Computed values

Calculations on a neutral O vacancy (VO) (site 2 of 2) in rhombohedral Sc₂GaAlO₆ [R3, No. 146] (40-atom simulation cell) with HSE03 yield a calculated largest gap near E_F of 3.658 eV and a calculated energy gap between occupied and unoccupied states of 3.658 eV.
With DFT-PBEsol, we obtain for monoclinic SnGe₂O₆ [C2, No. 5] a ρ_calc of 4.524 g/cm^3, a unit-cell parameter a of 9.108 Å, a unit-cell parameter b of 4.940 Å, a cell length c of 5.872 Å, an angle β between the conventional lattice vectors a and c of 90.11 deg and a mean bond length at the Sn site for 4-fold coordination of 1.954 Å.
With MACE-MPA-0 (machine-learned potential), we obtain for monoclinic HfSnS₃Se [Cm, No. 8] (remark: doubtful: it includes the strain energy of another functional's geometry) an E_form of -0.91 eV/atom.
Calculations on Mn substituting for Cd in wurtzite CdS [P63mc] (25% Mn) with DFT-r2SCAN yield a calculated largest gap near E_F of 0.996 eV and a calculated energy gap between occupied and unoccupied states of 0.996 eV. As measured, undoped CdS (P63mc) has a band gap of 2.4 eV (bulk).
With DFT-PBEsol, we obtain for Ta substituting for Zr in Zr2CN [R-3m] (1 in 14) a DOS within ~0.4 eV of E_F of 0.257 states/eV per atom.
With DFT (LDA), we obtain for the orthorhombic SnSi₂Ge₃ (010) surface [Imm2, No. 44] (18.0-Å-thick slab passivated with hydrogen) an ionization energy of 4.24 eV.
Calculations on the hexagonal tripotassium phosphide (0001) surface [P6₃/mmc, No. 194] (t_film = 9.7 Å) with DFT (LDA) yield an ionization energy of 2.29 eV.
Calculations on TiTaC2 [P4/mmm] with DFT-PBE yield a unit-cell parameter a of 3.123 Å and a cell length c of 4.400 Å.
Calculations on α-MgH2 [P42/mnm] with rev-vdW-DF2 yield a calculated smallest direct gap of 4.652 eV.
Calculations on Pd substituting for Pt in CoPt2Cu [Pmmm] (12.5% Pd) with DFT-PBEsol yield a unit-cell parameter a of 2.705 Å, a unit-cell parameter b of 3.578 Å, a cell length c of 5.411 Å, a mean distance between the dopant and its 12 nearest neighbours of 2.649 Å and a change in cell volume per atom of -0.251 %.
With DFT-HSE06, we obtain for the tetragonal zirconium(IV) oxide (101) surface [P4₂/nmc, No. 137] (t_film = 5.9 Å) a calculated bandgap energy of 5.22 eV. Measurements on bulk ZrO2 (tetragonal, P42/nmc) find a band gap of 5.8 eV.
Calculations on the orthorhombic Ga₃PAsSb (100) surface [Imm2, No. 44] (t_film = 8.2 Å) with DFT-PBEsol yield an ionization energy of 4.62 eV.